one B atom filling a single Nb vacancy 0.7 Å beneath the Si-terminated (10-12) facet of NbSi2, B moves off-site on relaxation by r2SCAN+rVV10 on rescaled rev-vdW-DF2 geometries (remark: the same calculation in rev-vdW-DF2 missed its lab check on pure metals; metastable, as the impurity lies over 1 eV lower away from the site) => substitutional incorporation energy (B source: gaseous BH3 minus 3/2 H2, Nb sink: crystalline Nb) 2.40 eV
the reaction CH2C(O)CHC(C)O* → CHC(O)CHC(C)O* + H* on Mo(111) by optB88-vdW//rev-vdW-DF2 (remark: the same calculation in rev-vdW-DF2 missed its lab check) => activation energy (Ea) relative to the adsorbed reactant state 1.17 eV
gas-phase reaction CF3CHCHC(CF3)O → CF2CHCHC(CF3)O + F by PBE0-D3(BJ) (remark: not checked against measurements) => reaction enthalpy ΔrH at T = 298 K 411.4 kJ/mol, reaction entropy ΔS at T = 298 K and p = 1 bar 147 J/(mol K)
platinum dialuminide (PtAl2) (#225), nitrogen interstitial by r²SCAN => Ω_rel (supercell size: 192 sites) 7.2 Å^3, minimum interatomic distance between the defect atom and Al 2.00 Å, Q_Bader(N), defect atom -2.22 e